Simulation summary

Calculations on Tm-substituted polar orthorhombic HfO2 with Tm on 6.25% of cation sites and 1.56% of the O sites vacant to compensate it (zero external stress, random alloy modelled by one Hf30Tm2O63 SQS) with r2SCAN yield a mean static dielectric constant at fixed strain of 21.5, an εa at fixed strain (static, long axis) of 19.0, a b-axis static k value at fixed strain of 23.0 and a static dielectric constant along the polar c axis at fixed strain of 22.5. Calculations on the oxidative addition reaction RhCl(CO)2 + H2S → RhH(SH)Cl(CO)2 in the gas phase with ωB97M-V//ωB97X-D3(BJ) (remark: this method missed its lab check on transition metals' reaction enthalpies) yield a ΔrH(298 K) of -38.0 kJ mol⁻¹, a ΔGr at 1 bar and 100 °C of 19.4 kJ mol⁻¹, a ΔGr at 1 bar and 200 °C of 34.7 kJ mol⁻¹, a ΔGr at 1 bar and 300 °C of 49.7 kJ mol⁻¹ and a ΔGr at 1 bar and 400 °C of 64.6 kJ mol⁻¹. With DD-r²SCAN, we obtain for As on C's site next to interstitial H in C (Fd-3m) (net spin 1 μB at charge +1 and 0 μB at charge 0, in a metastable form at charge +1) (remark: the pair isn't bound at some charges; such barriers missed their lab check, and real ones can be far lower) a nonradiative hole capture barrier in the Marcus approximation, charge state 0 before capture of 1.43 eV. With RPBE//rev-vdW-DF2, we obtain for Zr(MeCp) adsorbed on Al-terminated D023-ZrAl3(110) (remark: the same calculation in rev-vdW-DF2 missed its lab check) a formation energy w.r.t. Zr(s) + CH4(g) + H2(g) of 5.15 eV. With r²SCAN+rVV10, we obtain for a surface W atom (bonded to 10 W, and to C and O of the adsorbate; 0.1 Å above the adsorbate-free surface's top heavy atom) beside the adsorbed product of the step Cu(acac)2 → Cu(acac)* + acac* on bare W(110) (coverage 0.88 per nm²) (remark: the product may have lower forms) a lower end of the W–W bond-length range of 2.71 Å, a longest W–W bond of 3.27 Å, a W–C(ads) bond length of 2.17 Å and a W–O(ads) bond length of 2.35 Å. With HSE06, we obtain for an Os-for-In substitution in bixbyite In2O3 (Ia-3, #206) (q = +3, S = 1, 6-coordinate In site, mean In–O distance 2.19 Å, near-C2 symmetry) a summed spin population Σρ(In) of 0.05 electrons, a summed spin population Σρ(O) of 0.65 electrons and a summed spin population Σρ(Os) of 1.31 electrons. With ωB97M-V//ωB97X-D3(BJ), we obtain for the ligand redistribution GaF3(g) + SiH(CH3)3(g) → GaHF2(g) + SiF(CH3)3(g) (remark: not checked against measurements) an enthalpy barrier at 298 K with respect to the free reactants on the singlet potential energy surface of -23.5 kJ mol⁻¹. Calculations on a Li-for-Al substitution in ordered Ga0.875Al0.125As (F-43m, #216) (ordered structure, atoms exchanged with the bulk elements) with rev-vdW-DF2 with HSE06 band edges (remark: not checked against measurements) yield a formation energy with the Fermi level at midgap of 0.92 eV and a preferred defect charge q with the electron chemical potential at mid-gap of -2 e. Calculations on interstitial H next to the O self-interstitial in A-La2O3 (charge +1, at a 6-fold site of O, C1 symmetry, local vibrational mode: the 2nd highest of 4, a bend or wag of H across its bond to O) with RPBE at r²SCAN's lattice yield a harmonic frequency of 1111 cm^-1. With HSE06, we obtain for antisite Si on the Hf sublattice next to a Ti-for-Hf substitution in zircon-type HfO4Si (charge -1, spin 1/2, about Cs symmetry, nucleus: O with 2 Si at 1.64 to 1.69 Å, 2.84 Å from the atom with the most spin) a ¹⁷O principal hyperfine coupling constant (smallest in magnitude) of -6.48 MHz, an oxygen-17 hyperfine interaction tensor eigenvalue with the middle absolute value of -6.50 MHz, a ¹⁷O principal hyperfine coupling constant (largest in magnitude) of -14.4 MHz and a core-polarisation term of the isotropic ¹⁷O HFCC of 1.72 MHz. With binary-encounter-Bethe (BEB) theory on G0W0 levels//ωB97X-D3(BJ), we obtain for gaseous SeH(vinyl) (name: hydrido(vinyl)selenium) (remark: this method missed its lab check) a σ_max (total electron-impact ionization) of 10.0 Å². Calculations on a (11-20)-oriented B2Zr surface (P6/mmm, #191) (AlB2 prototype, 15.8 Å slab, stepped termination, in-plane cell 5.49 × 7.10 Å, on one of the two slab faces, outermost Zr) with r2SCAN yield a Bader charge of 1.44 e and a nearest Zr–B separation of 2.439 Å. Calculations on the etch step (*O)3Si(NH2) + HF(g) + NH3(g) → (*O)3SiF + NH3(g) + NH3(g) (HF replacing NH2, with NH3 as the proton's relay) on α-cristobalite SiO2(101) with a surface NH2 density of 4.9 nm⁻² (1.63 nm² surface cell) with HSE06-D3(BJ)//r²SCAN+rVV10 (remark: the surface is metastable, as it has a lower form) yield a calculated initial thin-slab band gap including surface states of 6.05 eV, a HOMO level of the slab before the etch step (E_vac = 0) of -6.70 eV, a lowest unoccupied level of the slab relative to the vacuum level before reaction of -0.64 eV, a calculated gap between the highest occupied and lowest unoccupied levels of the thin slab, surface states included, after the step and loss of any gaseous product of 5.91 eV, a vacuum-referenced energy of the slab's highest occupied state after reaction and desorption of any volatile product of -6.61 eV and an E_LUMO of the reacted slab (E_vac = 0, any gas product removed) of -0.70 eV. With r²SCAN on HSE06 geometries, we obtain for a Ge-for-Zr substitution next to a vacant O site in m-O2Zr (q = -1, S = 1/2, 3-fold coordinated O site with a mean Zr–O distance of 2.09 Å, approximate C1 symmetry) a summed spin population Σρ(Ge) of 0.44 electrons, a summed spin population Σρ(O) of 0.27 electrons and a summed spin population Σρ(Zr) of 0.29 electrons. With RPBE//rev-vdW-DF2, we obtain for the reaction Ru(C6H6)(chd)* → Ru(C6H6)* + chd* on Ru(10-15) precovered with 5.9 O per nm² (1.69 nm² cell, chd: 1,3-cyclohexadiene) (remark: the layer rearranges into a higher form than its reference, and a lower one may exist; an adsorbate's ring lies on the surface, and has nearly left its metal; the barrier may be far too high, as the path may not begin at the reactant's lowest pose; the search may have missed a lower arrangement of the layer; no saddle was found on the path) an activation energy along the proposed path, from the adsorbed reactant of 0.20 eV. Calculations on O on Sb's site at the intrinsic stacking fault on (111) in AlSb (F-43m) (charge +1) with PBEsol on rescaled r²SCAN geometries (VASP) (remark: not checked against measurements; uncertain by about 0.005 eV from the potential step across the fault) yield a dopant segregation energy at the site closest to the fault plane, taken from the side of the polar fault with the lower dopant energy, negative values meaning segregation is favored of -0.039 eV and a dopant segregation energy at the most favorable site near the fault, taken from the side of the polar fault with the lower dopant energy, negative values meaning segregation is favored of -0.049 eV. With rev-vdW-DF2, we obtain for the band of the rock of CH3 bonded to Si (2 modes per cell) at the reacting site after the step SiH3CH3(g) → SiH3* + CH3* (at two bonded surface atoms (bare Si and bare Si)) on otherwise H-saturated Si(110) surface (cell area 1.3 nm²) (remark: the product may have lower forms) an intensity-weighted average harmonic wavenumber of 763 cm^-1. With ωB97X-D3(BJ), we obtain for the transition state of the gas-phase abstraction Ni(EtCp)2 + F → Ni(cyclo[C(CHCH3)CHCHCHCH])(EtCp) + HF (doublet pathway) an imaginary frequency magnitude of 387 cm^-1, a sum of Hirshfeld atomic charges Σq over the fragment from reactant 1 of 0.46 e and a fragment spin population of reactant 1 of 1.03. Calculations on a neutral Te atom on Ge's site in bare Ge(001)-2×1 surface (1.28 nm² surface cell) with RPBE//r²SCAN+rVV10 (remark: r2SCAN+rVV10 missed its lab check; its electronic state is in doubt; may include the trapping of the dopant's carrier) yield an energy change on moving the atom from the ninth to the third layer, between dimer rows of -0.69 eV. With rev-vdW-DF2, we obtain for the reaction RhCp(CO)2* → Rh(cyclo[CCHCHCHCH])(CO)2* + H* on Rh(100) a dTS(C-H), breaking bond of 1.54 Å, a rigid-slab imaginary frequency at the first-order saddle point, given as a positive number of 762 cm^-1, a q_ads(TS), net Bader charge of -0.50 e and a ZPE correction to the forward barrier of -0.11 eV. Calculations on Bi_i in amorphous La2O3 (q = 0, average of the lowest-energy sites of the cells) with r²SCAN+rVV10 on r²SCAN geometries (remark: not checked against measurements; a learned potential made the glass; the glass settled further in some cells) yield a heat of solution relative to bulk Bi of 0.33 eV and a solution energy referenced to the isolated Bi atom of -2.21 eV. Calculations on interstitial O next to a vacancy of Al in Al6Re (Cmcm) (vacancy on the 8e Al site) with r2SCAN (remark: probably only metastable against splitting into two defects) yield a point-defect relaxation volume from a 224-site supercell calculation of 3.2 Å³, a d_min(defect–Al) of 1.77 Å and an O–vacancy-centre distance of 1.54 Å. Calculations on the band of the C-H stretch of CH3 bonded to Si (one mode per cell) at the reacting site after the step SiMe3Cl → SiMe3* + Cl* on clean monoclinic HfO2(-111) surface (cell area 1.3 nm²) with r²SCAN+rVV10 (remark: not checked against measurements; the product may have lower forms) yield an absolute IR intensity A per cell (E-field perpendicular to the surface) of 5.0 km/mol. Calculations on a metal with a share of the trapped electrons at an O vacancy holding one H (charge -1; with two electrons trapped on metals) in amorphous indium gallium zinc oxide with an atomic ratio of In:Ga:Zn = 2:1:2 with HSE06 ΔSCF on r²SCAN geometries (remark: not checked against measurements; a learned potential made the glass; most sites may ionize in a larger cell; some sites include a lasting rearrangement of the glass; most sites are probably less stable than at charge +1) yield a site-to-site variation (1σ) in the Zn 2p core-level shift across the 5 sites where the atom in question is Zn of 0.41 eV. Calculations on Cr_i migration in B2Ta (P6/mmm, #191) with r2SCAN yield a net Bader charge of the Cr atom in the transition state of 0.26 e, a μ(Cr) at the transition state of 0 Bohr magnetons, a relaxation volume at the saddle point of 19.6 Å³, a minimum Cr-Ta distance at the transition state of 1.99 Å and a minimum Cr-B distance at the transition state of 2.03 Å. Calculations on a near-interface Si dangling-bond defect backed by one Si and two O in SiO2 on Si(111) (1.4 Å into the amorphous SiO2 from interface 1, total charge +1, reaction: Si-H + H in a bond of the channel → bare Si + H2) with r²SCAN + transition-state theory with a kT/h prefactor (remark: one path at one site in one model; the same calculation in HSE06 missed its lab check) yield a log10 of the backward rate constant in s⁻¹, including ZPE correction, at 125 °C of 1.5 and a log10 of the backward rate constant in s⁻¹, including ZPE correction, at 400 °C of 6.4. With PBEsol, we obtain for substitutional S on the Ni sublattice at the NiAl(110)/N-terminated wurtzite AlN(000-1) coincidence interface (1 solute per 0.93 nm², 8:11 surface unit cell match, twist angle 12.4°, AlN strain 3.7% and -2.7%) (remark: not checked against measurements; an idealized interface, with no sites tried inside the AlN; the solute relaxes over 1 Å off that site) an E_seg,min (from a substitutional site in bulk NiAl, negative if bound) of -3.04 eV. Calculations on an In atom (bonded to 5 O; to 6 O without the defect; 2.30 Å from the defect) at an O vacancy with one H 2.7 Å away (charge -1; as H on metal; the missing O was bonded to 1 In and 2 Ga; the metals nearest to the vacant site are Ga at 0.8 Å, In at 2.3 Å, Ga at 2.8 Å, Ga at 3.2 Å and Ga at 3.5 Å) in amorphous In-Ga oxide (In:Ga = 1:2) with r2SCAN (remark: not checked against measurements; a learned potential made the glass; metals trap two of the electrons, and in HSE06 such forms are almost never as stable as charge +1; without the cell's charged background, about 0.2 eV higher per unit of positive charge; with the core hole its sign may differ) yield an In 1s binding energy shift in the initial-state approximation, relative to the In mean in the pristine film of -0.36 eV and an In 1s binding energy shift without final-state effects, relative to the same atom in the absence of the defect of 0.29 eV. Calculations on C on N's site next to Zr on Al's site in wurtzite AlN (P63mc) (charge +1, spin 1/2, about C3v symmetry, nucleus: Zr with 3 N at 2.04 Å and 1 C at 2.10 Å, part of the defect, 2.1 Å from the atom with the most spin) with DD-PBE0 on HSE06 geometries (remark: the isotropic part lacks core polarization) yield a ⁹¹Zr dipolar hyperfine term T (A∥ = a_iso + 2T) of -22.9 MHz. With optB88-vdW//rev-vdW-DF2, we obtain for the reaction Ni(CH2CHCH2)(Cp)* → Ni(cyclo[CCHCHCHCH])(CH2CHCH2)* + H* on Ni/Si-terminated NiSi(111) precovered with 2.6 N(CH3)2 per nm² (1.16 nm² cell) (remark: the same calculation in rev-vdW-DF2 missed its lab check on clean surfaces' barriers; the layer rearranges into a higher form than its reference, and a lower one may exist; the barrier may be too high, as the path starts above the reactants' lowest state) an Ea from the adsorbed reactant of 1.24 eV. Calculations on the reaction AlH3(N(CH3)3)* → AlH2(N(CH3)3)* + H* on Al-terminated RuAl(100) precovered with 2.5 Me-amd per nm² (1.61 nm² cell, Me-amd: N,N'-dimethylacetamidinate) with optB88-vdW//rev-vdW-DF2 (remark: the same calculation in rev-vdW-DF2 missed its lab check on clean surfaces' barriers; any barrier to entering the layer is left out) yield an energy of the activated complex relative to the reactant in the gas phase of -0.87 eV. With r²SCAN ΔSCF on HSE06 geometries, we obtain for an N atom (bonded to 4 Ga at 1.88 to 2.04 Å; 1.9 Å from the defect's centre; 1.5 Å into the GaN from the interface at the Ga face (0001) of GaN) at a Ga dangling bond (backed by three N) (charge +1; 1.2 Å into the GaN from the interface at the Ga face (0001) of GaN) in a stack of HfO2/GaN(0001) (remark: atoms' shifts narrowly missed their lab check; one small model of the interface) an EB(N 1s, with defect) − EB(N 1s, same atom without defect) of 0.75 eV.